Calculated properties

| Compound | Space group | System | Theory | Remark | Formation energy [eV] |
|---|---|---|---|---|---|
| Ir4TiLa2Ge3 | P-4m2 | neutral Ir_{i} defect, 30-atom cell, from the pure elements | GGA-PBEsol | - | 2.3 |
| Ga4Se3S | P-6m2 | neutral Ga_{Se} defect (site 3 of 3), 48-atom cell, from the pure elements | rVV10 | - | 2.8 |
| BaPbO3 | Imma | neutral Cu interstitial, 30-atom cell, from the pure elements | PET-OMAD-S (machine-learned potential) | - | 1.4 |
| Pb2ZrTiO6 | P4mm | neutral O vacancy (next to 2 Ti), 30-atom cell, from the pure elements | GGA-PBEsol | - | 4.7 |
| Pb2KRbAs2 | P3m1 | neutral Li_{i} defect, 24-atom cell, from the pure elements | PET-OMat-S (machine-learned potential) | - | -0.2 |
| TaHf2Se6 | - | neutral Va_{Se} defect (next to 3 Hf) in a sheet, 27-atom cell, from the pure elements | r²SCAN | - | 3.2 |
| NiPt6Fe5 | Cmmm | neutral Fe_{Pt} defect (next to 6 Fe, 2 Ni and 4 Pt), 36-atom cell, from the pure elements | r2SCAN+rVV10 | doubtful: it includes the strain energy of another functional's geometry | 0.7 |
| ZnHgMg2Te4 | Pm | neutral Va_{Te} defect (next to 1 Hg and 3 Mg), 32-atom cell, from the pure elements | HSE | doubtful: it includes the strain energy of another functional's geometry | 2.4 |
| Pd9Ta2Mg | P4/mmm | neutral N_{i} defect, 24-atom cell, from the pure elements | LDA | doubtful: it includes the strain energy of another functional's geometry | 0.2 |
| Al3Cu2NiY3 | P31m | neutral Cu_{Y} defect, 27-atom cell, from the pure elements | PET-OMAD-S (machine-learned potential) | - | 2.1 |
| AlIn3As2Sb2 | P1 | neutral Va_{In} defect (site 1 of 3), 32-atom cell, from the pure elements | MACE-MPA-0 (machine-learned potential) | - | 1.3 |
| Sn4Ge9Si3 | P1 | neutral Si_{i} defect, 32-atom cell, from the pure elements | HSE | doubtful: it includes the strain energy of another functional's geometry | 2.8 |
| Si3C | P-3m1 | neutral Si vacancy (next to 4 Si), 32-atom cell, Si-rich | HSE | doubtful: it includes the strain energy of another functional's geometry | 0.8 |
| Bi5PtSr8 | I-4 | neutral Pt_{Bi} defect (site 1 of 2), 28-atom cell, from the pure elements | HSE | doubtful: it includes the strain energy of another functional's geometry | 0.5 |
| ZnHg5S6 | P3m1 | neutral Va_{S} defect (site 6 of 6), 36-atom cell, from the pure elements | AM05 | doubtful: it includes the strain energy of another functional's geometry | 1.9 |
| InCuAg4 | P3m1 | neutral Va_{In} defect, 24-atom cell, from the pure elements | r²SCAN | doubtful | -0.5 |
| Hf3ScN2 | P-3m1 | neutral N_{i} defect, 36-atom cell, from the pure elements | GGA-PBEsol | - | -4.0 |
| Pt2LaSrP2 | P63/mmc | neutral Va_{La} defect, 36-atom cell, from the pure elements | HSE | doubtful: it includes the strain energy of another functional's geometry | 5.7 |
| MoTi4Zr2N7 | P-1 | neutral Va_{N} defect (next to 2 Mo and 4 Ti), 42-atom cell, from the pure elements | LDA | doubtful: it includes the strain energy of another functional's geometry | 2.3 |
| CuIn2AsTe2 | I-4m2 | neutral As vacancy, 30-atom cell, from the pure elements | PET-OMAD-S (machine-learned potential) | - | 2.1 |
| cadmium diarsenide | P41212 | neutral H_{i} defect, 24-atom cell, As-rich | HSE | doubtful: it includes the strain energy of another functional's geometry | 1.5 |
| Ga2PdPtCa | I-4m2 | neutral Va_{Ca} defect, 25-atom cell, from the pure elements | r²SCAN | - | 3.1 |
| Mo3WS7Te | Pm | neutral Te_{i} defect, 24-atom cell, from the pure elements | optB88-vdW | doubtful: it includes the strain energy of another functional's geometry | 3.2 |
| Y2PbTe4 | P-1 | neutral Te vacancy (5-fold site), 35-atom cell, from the pure elements | GGA-PBEsol | - | 2.8 |